Computed values

monoclinic zirconia, complex of Sc replacing Zr and H in an interstitial position, charge 0, atom: O with 1 H at 0.99 Å, 1 Sc at 2.19 Å, 2 Zr at 2.19 to 2.27 Å and 1 O at 2.60 Å, 1.0 Å from the defect / r2SCAN ΔSCF (remark: such values missed their lab check) / core-level O 1s binding-energy shift (relative to the same site in the perfect crystal) 1.87 eV / core-level O 1s binding-energy shift (relative to the mean over O's sites in the perfect crystal) 1.64 eV / initial-state part of the O 1s shift (relative to the same site in the perfect crystal) 1.12 eV / final-state (screening) part of the O 1s shift (relative to the same site in the perfect crystal) 0.75 eV
rutile SnO$_{2}$(110) fluorinated to a coverage of 9.3 F atoms/nm², top Sn atom (originally bonded to 5 O and 1 F) carrying 2 OCH3 (the surface has 2 F fewer), 1.29 nm² slab cell / r2SCAN+rVV10 (remark: a state may be metastable; sensitive to the slab's thickness) / Bader charge of the Sn atom 2.56 e / total Bader charge of the ligands -1.17 e / outward displacement of the Sn atom 0.06 Å / length of the Sn atom's shortest bond to the surface 2.06 Å / number of the Sn atom's remaining bonds to the surface 4
amorphous 10:1:1 indium-gallium-zinc oxide, H atom (neighbours In at 1.89 Å (which has 4 O), In at 2.02 Å (5 O); nearest O at 2.63 and 2.65 Å; H at 2.17 Å) at two interstitial H from a split H2 (charge 0; as one H on metal and a hydroxyl; the metals nearest to either H are In at 1.9 Å, In at 2.0 Å, In at 2.5 Å, In at 2.6 Å and In at 2.7 Å) / DFT-r2SCAN (remark: such values missed their lab check, which had only other elements; a learned potential made the glass) / quadrupole coupling C_Q of ²H 0.055 MHz / field-gradient asymmetry η 0.12
a single Co adatom on Ru(0001) with Pt in a quarter of its top layer / DFT-PBEsol (remark: the same calculation in r2SCAN+rVV10 missed its lab check on metal adatoms; the added element's arrangement is assumed) / adsorption energy from the free atom (negative if bound) -4.753 eV
bare monoclinic HfO2(001), Mo atom (in F4Mo; bonded to 4 F, and to 2 O of the surface) of reacted MoF6 (split into F4Mo (on Hf and O) and 2 × F (on Hf)), coverage 0.95 per nm² / r2SCAN ΔSCF on r2SCAN+rVV10 geometries (remark: not checked against measurements; the surface is metastable, as it has a lower form; other products may be lower; less sure, as electrons probably drifted into a level that the hole pulls down; less sure for a transition metal in a compound) / core-level Mo 3d5/2 binding-energy shift (relative to Mo bonded to 6 F in gaseous MoF6) -3.61 eV / final-state (screening) part of the Mo 3d5/2 shift (relative to Mo bonded to 6 F in gaseous MoF6) -2.27 eV
HZO (Pc), complex of W replacing Hf and Y replacing Zr, polar orthorhombic phase, Hf and Zr in alternate (001) planes, charge -1, spin 1, about C1 symmetry, nucleus: Hf with 7 O at 2.03 to 2.26 Å, 3.48 Å from the atom with the most spin / DFT-HSE06 / net spin on the atom (in its Voronoi cell) 0.003 electrons / net d spin on the atom (in its PAW sphere) 0.002 electrons
HfN (Fm-3m), Be migration by the vacancy mechanism, on Hf's site, paired with a vacancy of Hf / optB86b-vdW on r2SCAN geometries (remark: the same calculation in r2SCAN missed its lab check) / activation energy of diffusion at a fixed vacancy concentration 3.18 eV
Hf$_{0.5}$Zr$_{0.5}$O$_{2}$ (orthorhombic, (100) orientation) on SiO$_{2}$ (amorphous), Zr atom (bonded to 6 O at 1.98 to 2.25 Å; 2.5 Å from the defect's centre; 6.5 Å into the orthorhombic Hf0.5Zr0.5O2 from the other interface) at an O vacancy (charge +2; 4.5 Å into the orthorhombic Hf0.5Zr0.5O2 from the interface) in a stack / HSE06 ΔSCF (remark: atoms' shifts narrowly missed their lab check; one small model of the interface; the alloy is an ordered stand-in; includes a wider rearrangement of the stack) / core-level Zr 3d binding-energy shift (relative to the same atom without the defect) 0.21 eV
bare p(2×2) buckled-dimer (100) surface of germanium modified by adding 15.6 fluorine atoms per square nanometer, recoil ejection of GeF3 from the surface, one run with GeF$_{3}$ recoiling as a unit at an initial 3.807 eV along the outward normal, bound to the surface by 1 Ge–Ge bond, its Ge starting 1.12 Å below the uppermost atom, 1.28 nm² supercell at 0 K / r2SCAN molecular dynamics / greatest force pulling the GeF3 back 2.14 eV/Å / rise of the GeF3 at the greatest force 0.620 Å / angle of its flight from the normal (as the GeF3 comes clear) 12 degrees / kinetic energy of its lateral motion (as the GeF3 comes clear) 0.02 eV / kinetic energy of its rotation and vibration (as the GeF3 comes clear) 0.07 eV / kinetic energy of the slab (as the GeF3 comes clear) 0.19 eV
hydrogen loss from adsorbed CH$_{3}$C(CH$_{2}$)NCH$_{2}$ (CH$_{3}$C(CH$_{2}$)NCH$_{2}$* → CH$_{3}$C(CH$_{2}$)NCH* + H*) on the Ni/Si-terminated NiSi(010) slab with bulk axes b < a < c / optB88-vdW//rev-vdW-DF2 (remark: not checked against measurements) / reaction energy (each species adsorbed separately) 0.59 eV
hydrolysis of the Si–Si bond in the SiGe cluster model Si(OH)$_{3}$-Si(GeH$_{3}$)$_{3}$ in aqueous solution, direct pathway with no adduct intermediate, in pure water, 3 extra water molecules treated explicitly / ωB97M-V/C-PCM//B3LYP-D4 (remark: this method missed its lab check) / Gibbs energy barrier at 25 °C (largest rise from the reactants or any minimum reached first) 88.2 kJ/mol / log10 of the Eyring rate per bond in s⁻¹ (25 °C, in pure water) -2.7
reaction Mo(CH2CHCH2)Cp(CO)2* + H* → Mo(CH2CHCH2)(CO)2* + CpH* on Mo(110) precovered with 11.4 H per nm², slab cell with a surface area of 1.75 nm² / rev-vdW-DF2 (remark: this method missed its lab check on clean surfaces' barriers; an adsorbed state may be short-lived; the barrier may be too high, as the path starts above the reactants' lowest state; only an estimate, as no saddle converged) / activation barrier from the separately adsorbed reactants 3.03 eV
low-cristobalite SiO$_{2}$(101) (single-silanol coverage: 4.9 nm⁻²), band of the O-H stretch of weakly hydrogen-bonded OH bonded to Si (one mode per cell) at the reacting site before the step O-Hf(C5H5)(NMe2)(OH)* + H2O → O-Hf(C5H5)(OH)2* + HNMe2 (earlier: HfCp(NMe2)3 binds at O-H and loses NMe2 as HNMe2, then H2O replaces the grafted group's NMe2 with OH, releasing HNMe2), 1.6 nm² per periodic cell / rev-vdW-DF2 (remark: not checked against measurements) / infrared intensity (per cell, field normal to the surface) 130 km/mol
gaseous AlMe2(iPr-amd), name: (N,N'-diisopropylacetamidinato)dimethylaluminium / binary-encounter-Bethe (BEB) theory on G0W0 levels//ωB97X-D3(BJ) (remark: not checked against measurements) / total electron-impact ionization cross section at 70 eV 36.9 Å² / total electron-impact ionization cross section at 100 eV 35.6 Å² / total electron-impact ionization cross section at 200 eV 27.9 Å² / total electron-impact ionization cross section at 500 eV 16.2 Å² / total electron-impact ionization cross section at 1000 eV 9.77 Å²
a-Ga-Zn-O (cation ratio Ga:Zn = 1:1), Zn atom (bonded to 4 O; to 3 O without the defect; 2.82 Å from the defect) at interstitial H (charge -1; as a hydroxyl; nearest metals Zn at 2.2 Å, Zn at 2.3 Å, Zn at 2.4 Å, Zn at 2.5 Å and Zn at 2.8 Å) / HSE06 on r2SCAN geometries (remark: such values missed their lab check; a learned potential made the glass; metals trap two of the electrons; includes a lasting rearrangement of the glass) / quadrupole coupling C_Q of ⁶⁷Zn -18.6 MHz
diffusion of the interstitial H along the Σ3 (112)[1-10] symmetric tilt grain boundary in L12 Al3Sc / DFT-PBEsol (remark: not checked against measurements) / segregation energy from the same defect in bulk Al3Sc (negative if bound) -0.69 eV
IGZO (P2/m), complex of antisite Ga on the Zn sublattice and the Zn vacancy, ordered cations, spin moment of 1 μB in the 0 charge state and 0 μB in the -1 charge state / DFT-r2SCAN (remark: one charge is never the lowest (negative U); from an extrapolated curve; such values missed their lab check) / relaxation energy (charge 0, from the geometry of charge -1) 0.34 eV / Huang Rhys factor (charge 0, from the geometry of charge -1) 7.5
a-HfO$_{2}$/a-Al$_{2}$O$_{3}$ interface with a nearby oxygen vacancy, distance to interface 1 = 0.1 Å, in a-Al$_{2}$O$_{3}$, nearest neighbors 1 × Al, 2 × Hf / DFT-HSE06 (remark: one site in one model; a metastable level; a nearby site is lower; a lower state of another sort isn't counted; this method missed its lab check) / transition level above valence band of amorphous HfO2 (+1/0) 3.93 eV / transition level below conduction band of amorphous HfO2 (+1/0) 1.63 eV / transition level above valence band of amorphous Al2O3 (+1/0) 4.07 eV / transition level below conduction band of amorphous Al2O3 (+1/0) 1.36 eV
amorphous 2:1:1 indium-gallium-zinc oxide, O atom (bonded to 3 In; to 4 In without the defect; 3.22 Å from the defect) at an O vacancy holding two H (charge +2; as one H on metal and a hydroxyl; the missing O was bonded to 1 In, 2 Ga and 1 Zn; nearest metals Ga at 1.7 Å, Zn at 2.0 Å, In at 2.2 Å, Ga at 2.9 Å and In at 3.8 Å) / DFT-r2SCAN (remark: such values missed their lab check; a learned potential made the glass) / quadrupole coupling C_Q of ¹⁷O 2.26 MHz / field-gradient asymmetry η 0.84
a Si vacancy near the interface of Si2N2O on Si(001), 2.1 Å into the Si from interface 2, at a site bonded to 4 Si / DFT-HSE06 (remark: one site in one model; one charge is only metastable; this method missed its lab check) / transition level above valence band of amorphous Si2N2O (0/-1) 2.93 eV / transition level below conduction band of amorphous Si2N2O (0/-1) 2.08 eV
Mg$_{3}$CdTe$_{4}$ (P-43m), As replacing Te, ordered phase of the alloy / DD-RSH-CAM / distance from the As atom to its nearest neighbour, Te (charge +3) 2.60 Å / displacement of the As atom from the lattice site (charge +3) 1.71 Å / distance from the As atom to its nearest neighbour, Mg (charge +1) 2.57 Å / displacement of the As atom from the lattice site (charge +1) 0.89 Å / distance from the As atom to its nearest neighbour, Mg (charge 0) 2.62 Å / displacement of the As atom from the lattice site (charge 0) 0.12 Å
dissociation of adsorbed CH$_{3}$CCC(CH$_{3}$)O into adsorbed CH$_{3}$CCCCH$_{3}$ and O on the Co/Si-terminated CoSi$_{2}$(110) surface / rev-vdW-DF2 (remark: this method missed its lab check; the saddle has no imaginary mode on a rigid slab) / activation barrier from the adsorbed reactant 0.74 eV / energy of the transition state relative to the gas-phase reactant -2.37 eV
gaseous Cu(acac)(OH2), name: (acetylacetonato)(aqua)copper / binary-encounter-Bethe (BEB) theory on G0W0 levels//ωB97X-D3(BJ) (remark: not checked against measurements) / total electron-impact ionization cross section at 8 eV 0.0390 Å² / total electron-impact ionization cross section at 10 eV 0.600 Å² / total electron-impact ionization cross section at 12 eV 1.47 Å² / total electron-impact ionization cross section at 15 eV 3.38 Å² / total electron-impact ionization cross section at 20 eV 7.80 Å² / total electron-impact ionization cross section at 30 eV 14.6 Å²
bare InP(110), reaction SiH3(NiPr2) → SiH3* + NiPr2* (dissociative adsorption), 1.47 nm² cell / r2SCAN+rVV10 (remark: not checked against measurements) / adsorption energy before reaction (negative if bound) -0.86 eV / reaction energy (from the separated reactants to the product) -0.41 eV / reaction energy (from the separated reactants to the product, at the best site found) -0.48 eV
magnesium oxide, complex of N replacing O and Ti replacing Mg, minimum-energy configuration at every charge state / DD-r2SCAN (remark: the supercell may bias an open shell's anisotropy; not checked against measurements) / lowest principal value of the elastic dipole (positive if it expands the crystal) (charge -1, Fermi level at the valence band top) 8.7 eV / middle principal value of the elastic dipole (positive if it expands the crystal) (charge -1, Fermi level at the valence band top) 9.3 eV / highest principal value of the elastic dipole (positive if it expands the crystal) (charge -1, Fermi level at the valence band top) 10.9 eV
lone Co adatom on the Mg-alloyed Ta(110) surface, with Mg in 25% of top-layer sites / transition-state theory on RPBE with r2SCAN+rVV10's prefactor (remark: not checked against measurements; functionals disagree on its spin; the added element's arrangement is assumed; the prefactor is assumed, and may be tenfold off) / rate per path of exchange with a surface atom (25 °C) 1.6e-06 s⁻¹ / rate per path of exchange with a surface atom (100 °C) 0.0086 s⁻¹ / rate per path of exchange with a surface atom (250 °C) 150 s⁻¹ / rate per path of exchange with a surface atom (400 °C) 34000 s⁻¹
Rh (Fm-3m), cleavage through a sheet of In on Rh sites in the (111) plane, 4.0 In per nm² or 1 per 4 primitive cells of the plane, neutral cell, cut between atomic planes 2.19 Å apart / RPBE on rescaled r2SCAN geometries (remark: the same calculation in r2SCAN missed its lab check; may be of another magnetic state) / change in the relaxed work of separation per In atom (its segregation energy from the crystal to the new surface, negative if it embrittles) -1.09 eV / relative change in the relaxed work of separation (from the pure crystal's) -18.5 %
gaseous HfF4(C2H4), name: (ethylene)tetrafluorohafnium / binary-encounter-Bethe (BEB) theory on G0W0 levels//ωB97X-D3(BJ) (remark: not checked against measurements) / total electron-impact ionization cross section at 100 eV 13.2 Å² / total electron-impact ionization cross section at 200 eV 11.7 Å² / total electron-impact ionization cross section at 500 eV 7.46 Å² / total electron-impact ionization cross section at 1000 eV 4.69 Å²
hafnon (hafnium silicate), Ni replacing Hf, charge -1, spin 3/2, about Cs symmetry, nucleus: Si with 4 O at 1.62 Å, 2.82 Å from the atom with the most spin / DFT-HSE06 (remark: the isotropic part lacks core polarization) / isotropic ²⁹Si hyperfine coupling a 5.43 MHz / axial ²⁹Si hyperfine coupling b (A∥ = a + 2b) 0.53 MHz
gallium nitride, complex of Cd replacing Ga and Cd replacing Ga, charge -1, spin 1/2, about Cs symmetry, nucleus: N with 3 Ga at 1.90 to 1.92 Å and 1 Cd at 2.17 Å, 3.32 Å from the atom with the most spin / r2SCAN on HSE06 geometries (remark: the sign means little, as η is near 1) / quadrupole coupling eQVzz/h of ¹⁴N 0.30 MHz
zinc oxide, complex of Ag replacing Zn and Li replacing Zn, charge 0, spin 1, about Cs symmetry, nucleus: Zn with 4 O at 1.96 to 1.98 Å, 3.28 Å from the atom with the most spin, mean of 2 alike / DD-PBE0 on HSE06 geometries / quadrupole coupling eQVzz/h of ⁶⁷Zn 6.09 MHz / net spin on the atom (in its Voronoi cell) 0.005 electrons
a-Ga-Zn-O (cation ratio Ga:Zn = 1:5), Ga atom (bonded to 5 O; 3.94 Å from the defect) at interstitial H (charge -1; as a hydroxyl; nearest metals Zn at 2.5 Å, Zn at 2.5 Å, Zn at 3.3 Å, Zn at 3.4 Å and Zn at 3.6 Å) / DFT-r2SCAN (remark: such values missed their lab check; a learned potential made the glass; it may ionize in a larger cell; metals trap two of the electrons, and in HSE06 such forms are almost never as stable as charge +1) / quadrupole coupling C_Q of ⁷¹Ga 8.6 MHz / field-gradient asymmetry η 0.52